Calculated properties

DFT-r2SCAN predicts that Zr solute atom in the Σ7 (321)/[-111] symmetric tilt GB in face-centred cubic Cu (0.96 nm² per solute atom) (remark: this method missed its lab check) has a segregation energy at the most stable site, relative to a substitutional site in bulk Cu (negative = favorable segregation) of -1.26 eV.